Computed values

Compound, Symmetry, Case, Method, Remark, Result
nickel monosilicide, "Pnma, #62", "He diffusing interstitially, on the way He takes a site of Si and pushes that atom out, in the fastest direction, along [010], under 1 bar of He, as if the solution stayed dilute and no compound formed", RPBE + harmonic transition-state theory on rescaled r²SCAN geometries and vibrations, not checked against measurements, log₁₀ of the permeability Φ (atoms m⁻¹ s⁻¹) at 100 °C -47.4; log₁₀ of the permeability Φ (atoms m⁻¹ s⁻¹) at 400 °C -19.0; log₁₀ of the permeability Φ (atoms m⁻¹ s⁻¹) at 800 °C -5.8
alpha-Al2O3, R-3c, "Hg on Al's site, charge -1, atom: O with 3 Al at 1.80 to 1.91 Å, 2.5 Å from the defect", r²SCAN, -, net Bader charge on O in the ground state -1.62 e; Δq_Bader(O) relative to the pristine bulk 0.05 e
copper, "Fm-3m, #225", Sb on Cu's site at the top of the slip by 1/6[11-2] on (111), r²SCAN, not checked against measurements, segregation energy at the site closest to the fault plane (negative = bound) -0.172 eV; Δγ per 1% of sites (dilute random solution estimate) -9.9 mJ/m²
gaseous chlorine trifluoride (ClF3), -, "Cl atom (bonded to 3 F), isolated molecule", PBEsol ΔSCF on r²SCAN+rVV10 geometries, -, vacuum-referenced Cl 2p3/2 core-level binding energy calibrated against one experimental peak 212.58 eV; Cl 2p3/2 core-level shift (CLS) from the line of Cl bound to H in gas-phase HCl 5.19 eV
gas-phase reaction MoF5 + NH3 → MoF4(NH2) + HF, -, -, ωB97M(2)//PBE0-D3(BJ), not checked against measurements; the reactants first form a complex; the barrier from the reactants' complex may be much higher, "Δ‡H (one step, 298 K, from separated reactants) -2.8 kJ mol⁻¹"
adsorbate-free Ru(0001) surface, -, "ordered monolayer of the thiol C11H22S (R-SH → RS* + ½ H2, R = undec-10-enyl), packing density 3.97 molecules/nm², 1 per supercell", BEEF-vdW on rev-vdW-DF2 geometries, not checked against measurements, "ΔE_rxn per molecule (vs uncoated surface + gas, negative if favourable) -2.29 eV; Φ_bare 5.23 eV"
bare W(110), -, "surface W atom (bonded to 10 W, and to Cl of the adsorbate; level with the adsorbate-free surface's top heavy atom; one of 4 alike) beside reacted TiCl4 (split into Cl2Ti (on W) and 2 × Cl (on W)), coverage 0.88 per nm²", r²SCAN+rVV10, other products may be lower, W-W bond length (min) 2.68 Å; longest W–W bond length 3.18 Å; W–Cl bond length to the adsorbate 2.49 Å
gas-phase dissociative ionization e⁻ + Si(nPr)Cl → SiCl + nPr⁺ (rearranged) + 2 e⁻, -, -, CCSD(T)//ωB97X-D3(BJ), not checked against measurements, 0 K thermochemical threshold energy 10.26 eV
methylated silica glass (SiCOH) with three Si atoms for every two methyl groups (simulation cell Si27C18O45H54), -, one Ne atom, transition-state theory on PBE0-D3(BJ) on r²SCAN+rVV10 geometries, "not checked against measurements; the glass is a bond-switching model; uncertain by an order of magnitude or more; a real film may be far more permeable; in some cells a lower path may be missing, or the top is approximate, as no saddle converged", "log10 P (P in mol m⁻¹ s⁻¹ Pa⁻¹, dilute gas, 25 °C, median of 5 cells) -14.5; log10 P (P in mol m⁻¹ s⁻¹ Pa⁻¹, dilute gas, 200 °C, median of 5 cells) -13.9; log10 P (P in mol m⁻¹ s⁻¹ Pa⁻¹, dilute gas, 400 °C, median of 5 cells) -13.6"
Ga2O3 in the amorphous phase, -, "O atom (neighbours Ga at 1.91 Å (which has 4 O), Ga at 1.96 Å (4 O), Ga at 1.99 Å (4 O); 2.26 Å from the defect) at an O vacancy holding one H (charge 0; as H on metal; the missing O was bonded to 3 Ga; nearest metals Ga at 1.8 Å, Ga at 2.0 Å, Ga at 2.6 Å, Ga at 2.7 Å and Ga at 3.0 Å)", HSE06 on r²SCAN geometries, a learned potential made the glass; it may ionize in a larger cell; this form is never the stable one in HSE06, site-projected s spin magnetisation (PAW sphere) 0.023 electrons; p-orbital spin population in the atom's PAW sphere 0.058 electrons
hcp cobalt, -, substitutional Re atom, RPBE, this method missed its lab check, "relaxation volume 2.8 Å³; rate of change of formation energy with (001) in-plane biaxial tensile strain -69 meV/%; dE_f/dε (uniaxial stress ∥ [100], tensile ε > 0) -19 meV/%"
Sr-doped polar orthorhombic Hf0.5Zr0.5O2 (Pca2₁) with Sr on 6.25% of cation sites and charge-compensating vacancies on 3.12% of O sites, -, "relaxed lattice parameters and positions (zero stress), one Hf15Zr15Sr2O62 SQS, no configurational averaging", GGA-PBEsol, not checked against measurements, B_VRH 193 GPa; shear modulus (Voigt–Reuss–Hill average) 93 GPa
a-SiO2 with a surface OH coverage of 4.1 per nm², -, "pentakis(dimethylamido)tantalum adsorbed on a full inhibitor layer of (dimethylamino)trimethylsilane (bound by SiMe3(NMe2) + H* → SiC3H9* + C2H7N; 2.8 per nm²), simulation cell cross-section 1.45 nm²", ωB97M-V//r²SCAN+rVV10, not checked against measurements; one patch of a glass that a learned potential made; the slab has a lower form, E_ads of the molecule (negative = bound) -0.76 eV
oxygen vacancy near the a-HfO2/a-Al2O3 interface, -, "distance to interface 2 = 0.3 Å, in a-Al2O3, nearest neighbors 1 × Al, 2 × Hf", HISS, one site in one model; a metastable level in HSE06; the same calculation in HSE06 missed its lab check, "E_t − E_v (+1/0), a-HfO2 3.92 eV"
the reaction SiCl3N(CH3)2* → SiCl2N(CH3)2* + Cl* on Si-terminated TiSi(210) (axes b < c < a), -, -, harmonic transition-state theory on r²SCAN+rVV10//rev-vdW-DF2, the same calculation in rev-vdW-DF2 missed its lab check on barriers, "log10(k_f/s⁻¹) at 200 °C 7.4; log10(k_f/s⁻¹) at 300 °C 8.0; log10(k_f/s⁻¹) at 400 °C 8.5; log10(k_rev/s⁻¹) at 300 °C, per site at unit coverages -3.0; log₁₀ of the surface reaction probability per collision from the gas phase at 300 °C -1.9"
loss of I⁻ from gaseous GeFI3⁻ to give GeFI2, -, -, ωB97M-V//ωB97X-D3(BJ), not checked against measurements, dissociation energy at 0 K 1.92 eV
otherwise H-covered Si(001)-(2×1) with SB steps (rebonded), -, "reaction SiF4(g) → SiF3* + F* (dissociative adsorption) at two neighbouring rebonded atoms at a step's foot (bare Si and bare Si), periodic surface cell, 4.73 nm²", r²SCAN+rVV10, not checked against measurements, binding energy before reaction (negative if bound) 0.14 eV; E_rxn (product vs. separated reactants) -2.10 eV
interstitial molecular O2 in amorphous indium zinc oxide (In:Zn = 1:2), -, "at a site beside a void where it rests at charge -1 as a superoxide ion, with O bonded to Zn at 2.08 Å, Zn at 2.15 Å, Zn at 2.49 Å, and O bonded to In at 2.22 Å, In at 2.47 Å, Fermi level at the conduction band minimum, against O2 gas", DD-PBE0, "a learned potential made the glass; not checked against measurements, and a related check on crystals missed; without dispersion; one site in one model; includes a lasting rearrangement of the glass", E^f (q = -1) 0.56 eV
β-silicon nitride, -, "vacancy–H complex (V_N–H_i), charge -3, spin 1/2, on the N site with 3 Si at a mean 1.74 Å, about Cs symmetry, nucleus: N with 3 Si at 1.71 to 1.83 Å, 3.63 Å from the atom with the most spin, mean of 2 alike", DD-PBE0 on HSE06 geometries, -, isotropic hyperfine parameter A_iso of ¹⁴N 34.0 MHz; b(¹⁴N) in A∥ = a + 2b 1.32 MHz; C_Q(¹⁴N) -2.29 MHz; spin density integrated over the atom's Voronoi cell 0.045 electrons
gaseous CoH(PF3)4, -, partial pressure 10 Pa in 100 Pa of N2, unimolecular rate theory on CCSD(T)//PBE0-D3(BJ), the same calculation in ωB97M-V missed its lab check on main-group rates, log10 of the upper-bound overall first-order rate of one-step unimolecular decomposition in s⁻¹ at 100 °C -8.2; log10 of the upper-bound overall first-order rate of one-step unimolecular decomposition in s⁻¹ at 200 °C -2.1; log10 of the upper-bound overall first-order rate of one-step unimolecular decomposition in s⁻¹ at 300 °C 1.9; log10 of the upper-bound overall first-order rate of one-step unimolecular decomposition in s⁻¹ at 400 °C 4.6; temperature giving an upper bound of 0.01 s⁻¹ on the total first-order rate constant for one-step unimolecular decomposition 205 °C
zinc-blende aluminum arsenide, "F-43m, #216", "vacancy on Al's site, charge state -3, free-carrier scattering neglected", HSE06 (partly with r²SCAN force constants) + T-matrix and Boltzmann transport, the same calculation in r2SCAN missed its lab check on dopants that give free carriers; the defect's scattering is probably a little low; the change in the bonds probably reaches beyond the atoms calculated; a lower structure may have been missed; this charge state may not be the stable one, lattice thermal conductivity at 300 K for a defect concentration of 1 × 10¹⁷ cm⁻³ 99.4 W/(m K); 300 K lattice thermal conductivity at a defect density of 1E18 cm-3 93.7 W/(m K); κ_lat(300 K) at a defect concentration of 1×10¹⁹ cm⁻³ 67.4 W/(m K); lattice heat conductivity for 1 × 10²⁰ defects per cubic centimetre at 300 K 28.5 W/(m K); lattice thermal conductivity at 300 K for a defect concentration of 1 × 10²¹ cm⁻³ 9.58 W/(m K)
amorphous MgSiO3 with one added K atom, -, "q = +1, E_F = E_g/2 above the VBM, average of the lowest-energy sites of all cells", r²SCAN, not checked against measurements; a learned potential made the glass; the glass settled further in some cells, solution energy referenced to bulk K -2.32 eV; solution energy relative to a free potassium atom -3.17 eV
the reaction HCl* → Cl* + H* on N-terminated ε-TaN(10-11), -, -, harmonic transition-state theory on r²SCAN+rVV10//rev-vdW-DF2, "the same calculation in rev-vdW-DF2 missed its lab check on barriers; no saddle, as the path falls straight to the products; a reactant or product has no intact minimum", "log10(k_rev/s⁻¹) at 300 °C, per site at unit coverages -10.3"
InGaZnO4 in the amorphous phase, -, "O atom (bonded to 2 In, 1 Ga and 1 Zn; 3.12 Å from the defect) at an O vacancy holding two H (charge +2; as one H on metal and a hydroxyl; the missing O was bonded to 1 Ga and 3 Zn; nearest metals Zn at 1.8 Å, Zn at 1.9 Å, Zn at 2.7 Å, Ga at 3.1 Å and In at 3.4 Å)", LAK on r²SCAN geometries, such values missed their lab check; a learned potential made the glass, C_Q(¹⁷O) -2.80 MHz